Task: estimate the HSE06 result for Zr on La's site next to a vacancy of O in hexagonal La2O3 (P-3m1) (charge 0, spin 1/2, on the O site with 4 La at a mean 2.39 Å, about Cs symmetry, nucleus: La with 6 O at 2.37 to 2.78 Å, 3.51 Å from the atom with the most spin, mean of 2 alike) (remark: hardly checked against measurements for such a metal; this charge is never the stable one; the orbital term is left out, and may be large; the isotropic part lacks core polarization).
Answer: principal ¹³⁹La hyperfine coupling of smallest magnitude 19.7 MHz, intermediate-magnitude principal value of the ¹³⁹La hyperfine tensor 33.3 MHz and principal ¹³⁹La hyperfine coupling of largest magnitude 38.0 MHz

Q: What does HSE06 give for the Bi(C) defect in B4 C1 (Cm) (at the 2a Wyckoff position with 6 B nearest neighbours, average distance 1.74 Å) (remark: this method missed its lab check)?
A: The highest stable defect charge state is 1 e and the lowest value of q among the stable charge states is -1 e.

Q: What does r2SCAN+rVV10 with HSE06 band edges give for the Nb(Al) defect in Al1 Sb1?
A: The zero-phonon energy for hole capture at a centre of charge -1 is 1.42 eV, the Franck-Condon shift dFC for capture of a hole by a center of charge -1 is 0.68 eV and the emission bandwidth at 300 K for hole capture by a center of charge -1 is 0.44 eV.

Q: What does r2SCAN molecular dynamics give for the recoil ejection of AlF from the surface of fluorinated α-Al2O3(0001), with 15.3 bridging F per nm², then modified (O replaced by 2 F: 2.9 per nm²) (kick along the outward normal to the group AlF as a whole, which has 5 Al-F bonds to the surface and whose Al lies 1.35 Å below the highest atom, 1.37 nm² cell at 0 K, one trajectory after a recoil of 6.767 eV, the departing fragment being the kicked atoms with any ligands that hung on them, less any that have broken away) (remark: may be off, as the trajectory didn't conserve energy well)?
A: The peak restoring force F_max on the ejecting fragment is 4.83 eV/Å and the rise of the departing fragment at the greatest force is 1.15 Å.

Task: estimate the B3LYP-D4/C-PCM result for the Hf–N hydrolysis step in wet etching of surface-oxidized hafnium nitride by aqueous acid (H₃O⁺ on the Hf(OH)₃-NH₂ cluster) (explicit solvation by 3 extra waters, 1 molar etchant, hydrolytic mechanism) (remark: this method missed its lab check; the metal has fewer neighbors than in many solids, so may react far more easily than its film; the metal may hold too few waters; ωB97M-V's barriers on metals are below measured ones).
Answer: Gibbs free energy at 25 °C of the upper point relative to the lower point (points taken from the ωB97M-V barrier) 59.2 kJ mol⁻¹

Q: What does r2SCAN on HSE06 geometries give for the (S(O) + Hf(Si)) complex in low quartz (SiO₂) (charge -1, spin 1/2, about C1 symmetry, nucleus: Si with 3 O at 1.64 to 1.66 Å and 1 S at 2.06 Å, 3.03 Å from the atom with the most spin) (remark: this charge is never the stable one)?
A: The ∫(ρ↑ − ρ↓) dV over the atom's Voronoi cell is 0.197 electrons.

Task: estimate the DD-PBE0 on r2SCAN geometries result for interstitial W in amorphous SiO₂ (total cell charge 0, mean over cells of the lowest-energy site) (remark: not checked against measurements; a learned potential made the glass; this method may prefer other sites).
Answer: formation energy with μ_W set to the energy of an isolated W atom -1.24 eV

Task: estimate the r2SCAN+rVV10 result for FE KNbO₃ (tetragonal, P4mm, (001) orientation) contacted on both sides by TiN(001) electrodes shorted together (16 cation planes thick, ending in NbO2 below and KO above, rock-salt TiN strained to fit the film, started as one domain, polarized toward the top interface, polarity named as it started, planes counted from the interface that the polarization points away from) (remark: not checked against measurements; the electrode is strained by up to 6.0%; the film split into two opposed domains, so its polarization and field are only means).
Answer: cation–anion polar displacement along the film normal in cation plane 7 0.06 Å, cation–anion polar displacement along the film normal in cation plane 8 0.02 Å, cation–anion polar displacement along the film normal in cation plane 9 -0.02 Å, cation–anion polar displacement along the film normal in cation plane 10 -0.04 Å, cation–anion polar displacement along the film normal in cation plane 11 -0.10 Å and cation–anion polar displacement along the film normal in cation plane 12 -0.09 Å